Computed values

formula, symmetry, case, functional, remark, result
NbSi2, P6222, W on the Si site (WSi), RPBE, not checked against measurements, "formation energy relative to that of W's most stable site (extreme Nb-rich limit, where a native defect costs no energy) 0.00 eV; formation energy relative to that of W's most stable site (extreme Si-rich limit, where a native defect costs no energy) 6.06 eV; formation energy relative to that of W's most stable site (chemical potentials midway between their two extremes) 2.91 eV"
Mo3Si, Pm-3n, W on the Si site (WSi), GGA-PBEsol, not checked against measurements, "formation energy relative to that of W's most stable site (extreme Mo-rich limit, where a native defect costs no energy) 0.00 eV; formation energy relative to that of W's most stable site (extreme Si-rich limit, where a native defect costs no energy) 3.36 eV; formation energy relative to that of W's most stable site (chemical potentials midway between their two extremes) 1.50 eV"
CoSi, P213, W on the Si site (WSi), r2SCAN meta-GGA, not checked against measurements, "formation energy relative to that of W's most stable site (extreme Co-rich limit, where a native defect costs no energy) 0.00 eV; formation energy relative to that of W's most stable site (extreme Si-rich limit, where a native defect costs no energy) 1.39 eV; formation energy relative to that of W's most stable site (chemical potentials midway between their two extremes) 0.00 eV"
Ru2Al3, I4/mmm, W on Ru's site, r2SCAN meta-GGA, not checked against measurements, "formation energy relative to that of W's most stable site (extreme Ru-rich limit, where a native defect costs no energy) 3.77 eV; formation energy relative to that of W's most stable site (extreme Al-rich limit, where a native defect costs no energy) 0.21 eV; formation energy relative to that of W's most stable site (chemical potentials midway between their two extremes) 1.99 eV"
MoSi2, I4/mmm, W on the Mo site (WMo), r2SCAN meta-GGA, not checked against measurements, "formation energy relative to that of W's most stable site (extreme Mo-rich limit, where a native defect costs no energy) 0.31 eV; formation energy relative to that of W's most stable site (extreme Si-rich limit, where a native defect costs no energy) 0.00 eV; formation energy relative to that of W's most stable site (chemical potentials midway between their two extremes) 0.00 eV"
Ni2Si, Pnma, "W on the Ni site (WNi), Ni 4c site with nearest-neighbor Si at 2.32 Å", RPBE, not checked against measurements, "formation energy relative to that of W's most stable site (extreme Ni-rich limit, where a native defect costs no energy) 0.16 eV; formation energy relative to that of W's most stable site (extreme Si-rich limit, where a native defect costs no energy) 0.00 eV; formation energy relative to that of W's most stable site (chemical potentials midway between their two extremes) 0.00 eV"
Al3Sc, Pm-3m, W on Sc's site, RPBE, not checked against measurements, "formation energy relative to that of W's most stable site (extreme Al-rich limit, where a native defect costs no energy) 0.00 eV; formation energy relative to that of W's most stable site (extreme Sc-rich limit, where a native defect costs no energy) 1.75 eV; formation energy relative to that of W's most stable site (chemical potentials midway between their two extremes) 0.26 eV"
AlNi, Pm-3m, W on the Ni site (WNi), RPBE, not checked against measurements, "formation energy relative to that of W's most stable site (extreme Ni-rich limit, where a native defect costs no energy) 1.20 eV; formation energy relative to that of W's most stable site (extreme Al-rich limit, where a native defect costs no energy) 0.00 eV; formation energy relative to that of W's most stable site (chemical potentials midway between their two extremes) 0.29 eV"
RhAl, Pm-3m, W on Rh's site, GGA-PBEsol, not checked against measurements, "formation energy relative to that of W's most stable site (extreme Rh-rich limit, where a native defect costs no energy) 1.38 eV; formation energy relative to that of W's most stable site (extreme Al-rich limit, where a native defect costs no energy) 0.00 eV; formation energy relative to that of W's most stable site (chemical potentials midway between their two extremes) 0.00 eV"
AlCu, C2/m, "W on the Al site (WAl), Al 4i site having Cu as its 1NN at 2.43 Å, cell setting with β = 125°", RPBE, not checked against measurements, "formation energy relative to that of W's most stable site (extreme Cu-rich limit, where a native defect costs no energy) 0.97 eV; formation energy relative to that of W's most stable site (extreme Al-rich limit, where a native defect costs no energy) 1.77 eV; formation energy relative to that of W's most stable site (chemical potentials midway between their two extremes) 1.37 eV"
Al3Ti, I4/mmm, "W on the Al site (WAl), 4d Wyckoff site of Al, TiAl3 structure type, Pearson symbol tI8", GGA-PBEsol, not checked against measurements, "formation energy relative to that of W's most stable site (extreme Al-rich limit, where a native defect costs no energy) 2.94 eV; formation energy relative to that of W's most stable site (extreme Ti-rich limit, where a native defect costs no energy) 0.45 eV; formation energy relative to that of W's most stable site (chemical potentials midway between their two extremes) 1.69 eV"
NiSi2, Fm-3m, interstitial W atom (W(i)), GGA-PBEsol, not checked against measurements; the real crystal may never be dilute in its defects, "formation energy relative to that of W's most stable site (extreme Ni-rich limit, where a native defect costs no energy) 0.00 eV; formation energy relative to that of W's most stable site (extreme Si-rich limit, where a native defect costs no energy) 1.01 eV; formation energy relative to that of W's most stable site (chemical potentials midway between their two extremes) 0.30 eV"
CoSi2, Fm-3m, interstitial W atom (W(i)), GGA-PBEsol, not checked against measurements, "formation energy relative to that of W's most stable site (extreme Co-rich limit, where a native defect costs no energy) 0.00 eV; formation energy relative to that of W's most stable site (extreme Si-rich limit, where a native defect costs no energy) 0.00 eV; formation energy relative to that of W's most stable site (chemical potentials midway between their two extremes) 0.00 eV"